Calculated properties

| Crystal | Symmetry | Case | Theory | Result | experiment |
|---|---|---|---|---|---|
| LuFe4B | P6/mmm | - | r2SCAN meta-GGA | modulus of rigidity (G) 93 GPa; Young modulus 234 GPa | - |
| brownmillerite C2A | - | - | HSE06 hybrid DFT | calculated band gap 5.31 eV | - |
| monoclinic Ho₆NiSe₅ | C2/m | - | r2SCAN meta-GGA | crystal density 8.51 g/cm^3; energy above the lowest-energy combination of other phases -63 meV per atom; density of states at the Fermi level 0.27 per eV per atom | - |
| orthorhombic LiLa₄NiO₈ | Cmmm | - | r²SCAN+U | volume 13.0 Å³ per atom | - |
| rhombohedral LiScSe₂ | R-3m | - | r2SCAN meta-GGA | net magnetic moment μ 0.00 μB/atom | - |
| trigonal BaCa₂P₂(0001) | P-3m1 | - | r²SCAN+rVV10 | surface energy σ 0.68 J/m² | - |
| rhombohedral Cu₃Ti₃S₈ | R-3m | - | r2SCAN meta-GGA | formation enthalpy -1.08 eV per atom | - |
| Hf2Zn3 | Cmcm | (131) surface | r2SCAN meta-GGA | vacuum work function 4.24 eV | - |
| orthorhombic iron(III) vanadate | Cmcm | - | r2SCAN meta-GGA | crystal density 3.99 g/cm^3; energy above the lowest-energy combination of other phases 12 meV per atom; cohesion energy 5.60 eV per atom | FeVO4 (P-1): density = 3650 kg/m³ |
| rhombohedral sodium indate | R-3m | - | HSE06 hybrid DFT | calculated smallest valence-to-conduction band separation at the same k-point 3.67 eV | band gap = 3.9 eV (powder) |
| tetragonal HfV₂O₆ | P4₂/mnm | - | r²SCAN+U | formation enthalpy -2.89 eV per atom | - |
| monoclinic Sb₂(SO₃)₂(SO₄) | C2/c | - | HSE06 hybrid DFT | volume 16.3 Å³ per atom | - |